Computed values

Within r2SCAN+rVV10, monoclinic ULa2Tl3Se6 (No. 12) is found to have a U spin moment magnitude (with SOC) of 2.48 Bohr magnetons.
monoclinic SnCrYO6 (No. 9) was studied in r2SCAN+U, where its Cr spin moment magnitude (with SOC) equals 1.06 Bohr magnetons and its net spin magnetic moment including spin–orbit interaction equals 1.00 μB per formula unit.
monoclinic Cr2P3TeO12 (No. 9) was studied in r2SCAN+U, where its Cr spin moment magnitude (with SOC) equals 2.36 Bohr magnetons, its Te spin moment magnitude (with SOC) equals 0.19 Bohr magnetons and its net spin magnetic moment including spin–orbit interaction equals 0.98 μB per formula unit.
monoclinic TiCrTe4 (No. 12) was studied in r2SCAN+rVV10, where its Cr spin moment magnitude (with SOC) equals 2.98 Bohr magnetons and its net spin magnetic moment including spin–orbit interaction equals 2.71 μB per formula unit.
Mn2Fe3W(PO4)6 (R3) was studied in r2SCAN+U, where its Mn spin moment magnitude (with SOC) equals 4.32 Bohr magnetons, its Fe spin moment magnitude (with SOC) equals 4.01 Bohr magnetons, its W spin moment magnitude (with SOC) equals 0.42 Bohr magnetons and its net spin magnetic moment including spin–orbit interaction equals 4.05 μB per formula unit.
Within r2SCAN meta-GGA, V4AlSn (Cmmm) is found to have a V spin moment magnitude (with SOC) of 1.35 Bohr magnetons.
monoclinic URb5Te5 (No. 12) was studied in r2SCAN+rVV10, where its U spin moment magnitude (with SOC) equals 1.60 Bohr magnetons.
Within r2SCAN meta-GGA, monoclinic PuAgS2 (No. 11) is found to have a Pu spin moment magnitude (with SOC) of 4.54 Bohr magnetons.
Within r2SCAN meta-GGA, orthorhombic GdTaO4 (gadolinium orthotantalate) (No. 36) is found to have a Gd spin moment magnitude (with SOC) of 6.82 Bohr magnetons.
Within r2SCAN+rVV10, monoclinic ZrPu2Tl3Te6 (No. 12) is found to have a Pu spin moment magnitude (with SOC) of 4.92 Bohr magnetons, a Zr spin moment magnitude (with SOC) of 0.33 Bohr magnetons and a net spin magnetic moment including spin–orbit interaction of 10.70 μB per formula unit.
Ba2PbOsO6 (P-1) was studied in r2SCAN meta-GGA, where its Os spin moment magnitude (with SOC) equals 0.85 Bohr magnetons and its net spin magnetic moment including spin–orbit interaction equals 1.90 μB per formula unit.
Within r2SCAN meta-GGA, cubic Np3CaRb4O12 (No. 229) is found to have a Np spin moment magnitude (with SOC) of 0.90 Bohr magnetons.
CsLiPaSe3 (Cmcm) was studied in r2SCAN+rVV10, where its Pa spin moment magnitude (with SOC) equals 0.90 Bohr magnetons.
hexagonal TiAmSi3O9 (No. 188) was studied in r2SCAN+U, where its Am spin moment magnitude (with SOC) equals 6.01 Bohr magnetons, its Ti spin moment magnitude (with SOC) equals 0.29 Bohr magnetons and its net spin magnetic moment including spin–orbit interaction equals 6.86 μB per formula unit.
monoclinic Cr5Te6Se2 (No. 12) was studied in r2SCAN meta-GGA, where its Te spin moment magnitude (with SOC) equals 0.20 Bohr magnetons, its Se spin moment magnitude (with SOC) equals 0.15 Bohr magnetons and its net spin magnetic moment including spin–orbit interaction equals 14.73 μB per formula unit.
Within r2SCAN+U+rVV10, TlMnH2Cl8 (C2/m) is found to have a Mn spin moment magnitude (with SOC) of 3.76 Bohr magnetons.
Within r2SCAN meta-GGA, rhombohedral Pt2NiCa (No. 166) is found to have a Ni spin moment magnitude (with SOC) of 0.41 Bohr magnetons and a net spin magnetic moment including spin–orbit interaction of 0.20 μB per formula unit.